K<sub>2</sub>AlH<sub>5</sub> (space group P4/mmm)
functional: LDA
elastic Debye temperature θ<sub>D</sub>: 458.1 K

CoSnCl<sub>6</sub> (space group R-3)
functional: PBEsol
elastic Debye temperature θ<sub>D</sub>: 285.7 K